Computed values

Compound; Symmetry; System; Theory; Remark; Result
trigonal Ba-Mg-Sn compound Ba2Mg6Sn3; P31m; Cd replacing Mg (7-fold site), 1 in 18; MS2; -; density of electronic states g(E) within roughly 0.4 eV on either side of the Fermi level 0.350 states/eV per atom
AgCu2Zn3; P4/mmm; neutral Ag-on-Zn antisite (14-fold site), 24-atom cell; HSE06; doubtful; density of electronic states g(E) within roughly 0.4 eV on either side of the Fermi level 0.200 states/eV per atom
tetragonal Sr-Ca-Mg compound SrCa8Mg4; I4/mmm; -; PBEsol; -; "density of electronic states g(E) within roughly 0.4 eV on either side of the Fermi level 1.037 states/eV per atom; Hill-averaged shear modulus GH 9.52 GPa; Hill Young's modulus EH 24.86 GPa; elastic stiffness constant C11 42.19 GPa; elastic stiffness constant C12 8.41 GPa; elastic stiffness constant C13 13.77 GPa"
monoclinic Sr-Y-Pd compound SrYPd2; Pm; -; r²SCAN; -; "density of electronic states g(E) within roughly 0.4 eV on either side of the Fermi level 0.505 states/eV per atom; ΔE_mix vs. Cmcm YPd and Cmcm SrPd 61.65 meV per atom"